We ran PW6B95-D3(BJ)//ωB97X-D3(BJ) on the gas-phase addition Mo((CH3)3CN)2(N(CH3)2)2 + H2O → Mo((CH3)3CNH)((CH3)3CN)(N(CH3)2)2(OH) (remark: not checked against measurements) and found that its reaction enthalpy ΔHr (298 K) is -12.1 kJ/mol.

When the gas-phase reaction Al(C2H5)F2 → AlF2 + C2H5 is calculated with RPBE//PBE0-D3(BJ) (remark: not checked against measurements), the heat of reaction, ΔH, at 298 K is 284.9 kJ/mol.

We ran PBE0-D3(BJ) on the gas-phase reaction CHCCHCHCCH → CHCCHCCCH + H and found that its heat of reaction, ΔH, at 298 K is 405.1 kJ/mol and its entropy of reaction at 298 K and 1 bar is 136 J/(mol K).

When the gas-phase reaction Co(EtCp)2 + H2O → Co(EtCp)(OH) + EtCpH is calculated with ωB97M(2)//PBE0-D3(BJ) (remark: not checked against measurements; far from the other functionals; a ground state's spin is unsure), the ΔrH(298 K) is 236.1 kJ/mol.

We ran r2SCAN+rVV10//PBE0-D3(BJ) on the gas-phase reaction Al(C2H5)2Cl → Al(C2H5)Cl + C2H5 (remark: not checked against measurements) and found that its heat of reaction, ΔH, at 298 K is 290.8 kJ/mol.

When the gas-phase reaction YCl3 + H2O → YCl2(OH) + HCl is calculated with ωB97M(2)//PBE0-D3(BJ) (remark: not checked against measurements), the ΔrH(298 K) is 34.6 kJ/mol.

We ran PBE0-D3(BJ)//ωB97X-D3(BJ) on the abstraction reaction HfI₄ + H → HfI₃ + HI in the gas phase (remark: the same calculation in ωB97M-V missed its lab check on transition metals' reaction enthalpies; strong spin-orbit coupling is left out) and found that its reaction enthalpy ΔHr (298 K) is 60.1 kJ/mol.

We ran ωB97M-V//PBE0-D3(BJ) on the gas-phase reaction La(OEt)3 + H2O → La(OH)(OEt)2 + EtOH (remark: not checked against measurements) and found that its ΔrH(298 K) is 4.9 kJ/mol, its Gibbs energy change on reaction at 298 K and 1 bar is -1 kJ/mol, its Gibbs energy change on reaction at 500 K and 1 bar is -7 kJ/mol and its Gibbs energy change on reaction at 700 K and 1 bar is -13 kJ/mol.